First-principles data

* Li2CrF4 [C2/m]: r2SCAN+U mass density 3.03 g/cm³
* TbZnSn [P63mc, no. 186]: r²SCAN mass density 8.14 g/cm³, E_hull (compound itself excluded from the hull) 87 meV/atom, electronic density of states at the Fermi level N(EF) 0.50 per eV per atom
* K2HfI6 [I4/m, no. 87]: r2SCAN+rVV10 mass density 4.66 g/cm³, E_hull (compound itself excluded from the hull) 15 meV/atom, atomisation energy per atom 3.26 eV/atom
* Ni3In2 [P63/mmc, no. 194]: BEEF-vdW mass density 8.44 g/cm³, electronic density of states at the Fermi level N(EF) 0.32 per eV per atom
* Na2CuFe3O8 [P2, no. 3]: r²SCAN mass density 4.08 g/cm³, E_hull (compound itself excluded from the hull) 29 meV/atom, atomisation energy per atom 4.50 eV/atom
* ZrSiSb [Cmcm]: r²SCAN mass density 6.45 g/cm³, E_hull (compound itself excluded from the hull) 275 meV/atom, atomisation energy per atom 4.68 eV/atom, electronic density of states at the Fermi level N(EF) 0.46 per eV per atom
* La2CuNiO6 [R-3]: r²SCAN mass density 7.27 g/cm³, E_hull (compound itself excluded from the hull) -4 meV/atom, atomisation energy per atom 5.73 eV/atom, electronic density of states at the Fermi level N(EF) 0.15 per eV per atom
* LiBi2O3(IO3) [R3, no. 146]: r2SCAN+rVV10 mass density 6.69 g/cm³, E_hull (compound itself excluded from the hull) 140 meV/atom, atomisation energy per atom 3.61 eV/atom
* NpIrSi [Pnma]: PBE mass density 14.39 g/cm³, E_hull (compound itself excluded from the hull) 20 meV/atom, atomisation energy per atom 6.30 eV/atom, electronic density of states at the Fermi level N(EF) 1.17 per eV per atom
* Ca2Os3B5 [C2, no. 5]: PBE mass density 8.28 g/cm³, E_hull (compound itself excluded from the hull) -115 meV/atom, atomisation energy per atom 6.39 eV/atom, electronic density of states at the Fermi level N(EF) 0.35 per eV per atom
* bismuth uranate [P-3m1, no. 164]: r2SCAN+rVV10 mass density 10.10 g/cm³, E_hull (compound itself excluded from the hull) 41 meV/atom, atomisation energy per atom 5.36 eV/atom
* RbLiCl2 [Cmcm]: PBE mass density 2.43 g/cm³, E_hull (compound itself excluded from the hull) 3 meV/atom, atomisation energy per atom 3.24 eV/atom
* ThSb [Fm-3m]: r2SCAN+rVV10 mass density 9.18 g/cm³, E_hull (compound itself excluded from the hull) -46 meV/atom, atomisation energy per atom 5.70 eV/atom, electronic density of states at the Fermi level N(EF) 0.73 per eV per atom
* D022 TaNi3: PBE mass density 11.96 g/cm³, E_hull (compound itself excluded from the hull) -110 meV/atom, atomisation energy per atom 5.97 eV/atom, electronic density of states at the Fermi level N(EF) 0.39 per eV per atom
* LaMnPt [Pnma, no. 62]: r²SCAN mass density 9.68 g/cm³, E_hull (compound itself excluded from the hull) 34 meV/atom, atomisation energy per atom 5.09 eV/atom, electronic density of states at the Fermi level N(EF) 0.73 per eV per atom
* Rb4RaPu3O12 [Cm]: r2SCAN+rVV10 mass density 6.55 g/cm³, E_hull (compound itself excluded from the hull) 50 meV/atom, atomisation energy per atom 5.12 eV/atom
* Li6Co3O7 [P-31m, no. 162]: r²SCAN mass density 3.68 g/cm³, E_hull (compound itself excluded from the hull) 107 meV/atom, atomisation energy per atom 4.40 eV/atom
* TlGd3O6 [C2/m]: r²SCAN mass density 8.88 g/cm³, atomisation energy per atom 6.10 eV/atom
* Li3MgNbO5 [C2/c, no. 15]: r2SCAN+U mass density 3.96 g/cm³
* CeSi5 [Immm, no. 71]: PBE mass density 4.42 g/cm³, E_hull (compound itself excluded from the hull) 81 meV/atom, atomisation energy per atom 4.77 eV/atom, electronic density of states at the Fermi level N(EF) 0.63 per eV per atom
* UON [P42/mmc]: r²SCAN mass density 11.75 g/cm³, E_hull (compound itself excluded from the hull) 23 meV/atom, atomisation energy per atom 6.97 eV/atom
* cesium cadmium triiodide [Pnma, no. 62]: r2SCAN+rVV10 mass density 5.08 g/cm³, E_hull (compound itself excluded from the hull) 27 meV/atom, atomisation energy per atom 2.43 eV/atom
* Rb2Au3Tl [Pmma]: r²SCAN mass density 9.00 g/cm³, E_hull (compound itself excluded from the hull) -34 meV/atom, atomisation energy per atom 2.64 eV/atom, electronic density of states at the Fermi level N(EF) 0.09 per eV per atom
* La2MnCo6 [I41/amd]: PBE mass density 8.27 g/cm³, E_hull (compound itself excluded from the hull) 106 meV/atom, atomisation energy per atom 4.67 eV/atom, electronic density of states at the Fermi level N(EF) 1.18 per eV per atom